DFT results

GdPd2Al3 (P6/mmm, #191) | DFT (r2SCAN) | reflectance (λ = 450 nm): 39 % | reflectance (λ = 550 nm): 45 % | reflectance (λ = 633 nm): 48 % | reflectance (λ = 650 nm): 49 %
CeB4 (P4/mbm, #127) | DFT (r2SCAN) | reflectance (λ = 450 nm): 53 % | reflectance (λ = 550 nm): 57 % | reflectance (λ = 633 nm): 49 % | reflectance (λ = 650 nm): 46 %
SrAgGa2Sn (Imm2, #44) | DFT (r2SCAN) | reflectance (λ = 450 nm): 56 % | reflectance (λ = 550 nm): 60 % | reflectance (λ = 633 nm): 56 % | reflectance (λ = 650 nm): 55 %
Ta2FeB2 (Cmmm, #65) | DFT (r2SCAN) | reflectance (λ = 450 nm): 48 % | reflectance (λ = 550 nm): 51 % | reflectance (λ = 633 nm): 53 % | reflectance (λ = 650 nm): 53 %
La2PdZn5 (Cmcm) | DFT (r2SCAN) | reflectance (λ = 450 nm): 53 % | reflectance (λ = 550 nm): 60 % | reflectance (λ = 633 nm): 65 % | reflectance (λ = 650 nm): 66 %
Sc2AuAlC (P4/mmm, #123) | DFT (r2SCAN) | reflectance (λ = 450 nm): 43 % | reflectance (λ = 550 nm): 46 % | reflectance (λ = 633 nm): 49 % | reflectance (λ = 650 nm): 50 %
NiZnGa4 (I4/mcm, #140) | DFT (r2SCAN) | reflectance (λ = 450 nm): 69 % | reflectance (λ = 550 nm): 65 % | reflectance (λ = 633 nm): 66 % | reflectance (λ = 650 nm): 67 %
Y2ScCu6 (P6/mmm) | DFT (r2SCAN) | reflectance (λ = 450 nm): 44 % | reflectance (λ = 550 nm): 64 % | reflectance (λ = 633 nm): 77 % | reflectance (λ = 650 nm): 78 %
YMg2S3 (P-3m1) | DFT (r2SCAN) | reflectance (λ = 450 nm): 15 % | reflectance (λ = 550 nm): 9 % | reflectance (λ = 633 nm): 16 % | reflectance (λ = 650 nm): 15 %
Y3ScSn2C (Immm) | DFT (r2SCAN) | reflectance (λ = 450 nm): 39 % | reflectance (λ = 550 nm): 49 % | reflectance (λ = 633 nm): 50 % | reflectance (λ = 650 nm): 49 %
ordered Zr0.5Ti0.5Pt3 (P4/mmm, #123) | DFT (r2SCAN) | reflectance (λ = 450 nm): 60 % | reflectance (λ = 550 nm): 62 % | reflectance (λ = 633 nm): 59 % | reflectance (λ = 650 nm): 59 %
BaY2Zn6 (P6/mmm, #191) | DFT (r2SCAN) | reflectance (λ = 450 nm): 42 % | reflectance (λ = 550 nm): 49 % | reflectance (λ = 633 nm): 62 % | reflectance (λ = 650 nm): 64 %